DFT results

Q: What does DFT (PBE) give for silicon at the carbon position (next to 3 Hf and 3 W) in Al2C2Hf3W in P3m1 (1 in 8) (remark: doubtful: it includes the strain energy of another functional's geometry)?
A: The substitution energy is 2.58 eV.

Task: estimate the DFT (PBEsol) result for C40 Si2Ta in P6422.
Answer: lattice constant a 4.765 Å and lattice constant c 6.555 Å
Experimentally, it has a = 4.773, c = 6.552 Å (CrSi2 type).

Q: What does r2SCAN meta-GGA give for a neutral Al vacancy (site 1 of 3) in Sc4GaAl3N8 in Pm (32-atom cell, from the pure elements) (remark: doubtful: it includes the strain energy of another functional's geometry)?
A: The defect formation energy is 7.61 eV.

Q: What does r2SCAN meta-GGA give for an isolated sheet of CrH2O2 in Cmc21 (1 layer) (remark: not the ground state)?
A: The net moment is 0.80 μB per atom.

Q: What does DFT-LDA give for tungsten at the titanium position in CHfN2Ti2 in P-3m1 (1 in 8)?
A: The density of states within about 0.4 eV of the Fermi level is 0.315 states/eV per atom.

Task: estimate the DFT (PBEsol) result for ordered In0.8Al0.2Sb(11-20) surface in R3m (6.8 Å film).
Answer: mean distance to the nearest neighbour 2.777 Å, distance between the film's outermost nuclei 5.203 Å and shortest distance between two atoms 2.648 Å

Q: What does DFT (PBEsol) give for a neutral Nb vacancy in VNbC2 in R-3m (28-atom cell, from the pure elements)?
A: The defect formation energy is 4.80 eV.

Q: What does PET-OMAD-S (machine-learned potential) give for CNV2(110) surface in P4/mmm (10.3 Å film)?
A: The surface energy is 0.98 J/m².

Q: What does DFT (PBEsol) give for a (111) surface slab of Au (about 12 Å thick, with Ag for the outermost Au)?
A: The mean distance to the nearest neighbour is 2.864 Å, the height between the outermost atoms is 9.337 Å and the distance from a replaced site to the nearest atom of the rest of the film is 2.857 Å.

Q: What does DFT (PBE) give for hcp Ni(10-10) surface (8.6 Å film)?
A: The mean distance to the nearest neighbour is 2.435 Å, the distance between the film's outermost nuclei is 6.929 Å and the shortest distance between two atoms is 2.410 Å.

Task: estimate the DFT (PBE) result for AgCl6Cs2Ga in P-3m1.
Answer: energy of formation -1.41 eV per atom

Task: estimate the DFT (PBEsol) result for a neutral Cl vacancy in Cs2ScAgCl6 in Fm-3m (30-atom cell).
Answer: mean outward shift of the defect site's first shell of neighbours -0.640 Å and largest shift of a host atom 1.287 Å